Simulation summary

| crystal | case | method | remark | initial-state ΔBE(Zn 1s) vs. the Zn mean in the defect-free film [eV] | Zn 1s binding energy shift in the initial-state approximation, relative to the same atom without the defect [eV] |
|---|---|---|---|---|---|
| amorphous GaZnO_x (Ga/Zn = 1/5) | Zn atom (bonded to 4 O; 3.13 Å from the defect) at an O vacancy (charge 0; the missing O was bonded to 5 Zn; nearest metals Zn at 1.9 Å, Zn at 2.0 Å, Zn at 2.1 Å, Zn at 2.4 Å and Zn at 2.6 Å) | r²SCAN | not checked against measurements; a learned potential made the glass; with the core hole its sign may differ | 0.32 | 0.07 |
| amorphous InZnO_x (In/Zn = 1/2) | Zn atom (bonded to 4 O; 3.29 Å from the defect) at interstitial H (charge +1; as a hydroxyl; nearest metals Zn at 2.3 Å, Zn at 2.5 Å, In at 2.7 Å, In at 2.7 Å and In at 2.7 Å) | r²SCAN | not checked against measurements; a learned potential made the glass; without the cell's charged background, about 0.2 eV higher per unit of positive charge; with the core hole its sign may differ | 0.17 | 0.04 |